DFT results

Calculations on a surface Mo atom (bonded to 10 Mo, and to Cl and Si of the adsorbate; 0.2 Å above the adsorbate-free surface's top heavy atom; one of 2 alike) beside reacted SiCl4 (split into ClSi (on Mo) and 3 × Cl (on Mo)) on adsorbate-free Mo(110) (0.89 nm⁻² coverage) with RPBE ΔSCF on r²SCAN+rVV10 geometries (remark: its lab check passed, but had no case like this; other products may be lower) yield a core-level Mo 3d5/2 binding energy (from the Fermi level, calibrated to one measured line) of 227.79 eV and a core-level Mo 3d5/2 binding-energy shift (relative to the substrate's own line) of -0.10 eV.